Computed values

We ran HISS on a neutral P vacancy (site 3 of 4) in InAl3P4 (space group R3m) (32-atom cell) (remark: doubtful) and found that its total spin moment m_s of the cell is 0.500 μB and its maximum site-projected spin moment is 0.053 μB.
When Sb substituting for Se in Ag3NO3Se (space group R3c) (1 in 4) is calculated with DFT-PBEsol (remark: doubtful), the total spin moment m_s of the cell is 0.380 μB and the maximum site-projected spin moment is 0.028 μB.
When a neutral Ca monovacancy (VCa) in CaMg2S3 (space group Immm) (30-atom supercell) is calculated with SCAN+rVV10 (remark: doubtful: the moment doesn't fit the electron count, so bands are partly filled on this k-mesh), the total spin moment m_s of the cell is 1.37 μB and the maximum site-projected spin moment is 0.116 μB.
When V substituting for Hg in Cu2HgSnTe4 (space group I-42m) (1 in 4) is calculated with SOGGA (remark: doubtful: the moment doesn't fit the electron count, so bands are partly filled on this k-mesh), the total spin moment m_s of the cell is 2.505 μB and the maximum site-projected spin moment is 2.230 μB.
We ran DFT-PBEsol on Pb substituting for In (next to 1 P and 3 S) in In5P3S3 (space group Pm) (1 in 15) (remark: doubtful: the moment doesn't fit the electron count, so bands are partly filled on this k-mesh) and found that its total spin moment m_s of the cell is 0.828 μB and its maximum site-projected spin moment is 0.140 μB.
When Sr-site Y (YSr) (6-fold site) in MoO5Sr2 (space group C2/m) (sublattice concentration 1/8) is calculated with r²SCAN+rVV10, the total spin moment m_s of the cell is 1 μB and the maximum site-projected spin moment is 0.406 μB.
When a neutral Ga monovacancy (VGa) in Ga2Mg2S5 (space group P-3m1) (36-atom supercell) is calculated with rVV10, the total spin moment m_s of the cell is 3 μB and the maximum site-projected spin moment is 1.266 μB.
When Sb substituting for S in a sheet of SnSSe (1 in 12) is calculated with DFT-r2SCAN, the total spin moment m_s of the cell is 1 μB and the maximum site-projected spin moment is 0.332 μB.
We ran optB88-vdW on a neutral In monovacancy (VIn) (site 2 of 5) in As7Ga2In5 (space group R3m) (42-atom supercell) (remark: doubtful: the moment doesn't fit the electron count, so bands are partly filled on this k-mesh) and found that its total spin moment m_s of the cell is 0.709 μB and its maximum site-projected spin moment is 0.090 μB.
We ran rVV10 on Si-site Bi (BiSi) in InSiTe3 (space group P-31m) (16.7% Bi doping) (remark: doubtful) and found that its total spin moment m_s of the cell is 0.248 μB and its maximum site-projected spin moment is 0.040 μB.
We ran r²SCAN+D3(BJ) on a neutral F vacancy in AsOF (space group Pna21) (24-atom cell) and found that its total spin moment m_s of the cell is 1 μB and its maximum site-projected spin moment is 0.201 μB.
We ran r²SCAN+D3(BJ) on Zn-site Pd (PdZn) in ilmenite-type zinc metatitanate (sublattice concentration 1/8) and found that its total spin moment m_s of the cell is 2 μB and its maximum site-projected spin moment is 1.288 μB.
We ran PBEsol+U on O-site N (NO) (site 1 of 4) in ordered Mg0.25Zn0.75O (space group Pmc2_1) (12.5% N doping) and found that its total spin moment m_s of the cell is 1 μB and its maximum site-projected spin moment is 0.509 μB.
We ran HSEsol on Co substituting for Mn in Zr2TiMnS6 (space group R3) (1 in 4) (remark: doubtful) and found that its total spin moment m_s of the cell is 10 μB and its maximum site-projected spin moment is 4.297 μB.
We ran DFT-r2SCAN on Gd-site In (InGd) in CuGdO2 (space group P6_3/mmc) (sublattice concentration 1/8) and found that its total spin moment m_s of the cell is 49 μB and its maximum site-projected spin moment is 6.913 μB.
When Zr substituting for Zn in ZnTe (space group P6422) (1 in 12) is calculated with vdW-DF2 (remark: doubtful: the moment doesn't fit the electron count, so bands are partly filled on this k-mesh), the total spin moment m_s of the cell is 1.21 μB and the maximum site-projected spin moment is 0.610 μB.